First-principles data

BaBi2Mo4O16 (space group No. 15) by r²SCAN → E_form -2.14 eV per atom
Sc2ZrAg (space group Imm2) by r²SCAN → E_form -0.05 eV per atom
TlCrPuO6 (space group P-31c) by r2SCAN+U → E_form -1.99 eV per atom
CrOF3 (space group No. 76) by r2SCAN+U → E_form -2.27 eV per atom
Sc4Co2CuZn (space group No. 166) by r²SCAN → E_form -0.29 eV per atom
Ba4SrF10 (space group No. 87) by r²SCAN → E_form -4.19 eV per atom
RbK4Pu3O12 (space group No. 87) by r2SCAN+U → E_form -2.42 eV per atom
Sr6AsN2I3 (space group No. 12) by r2SCAN+rVV10 → E_form -1.44 eV per atom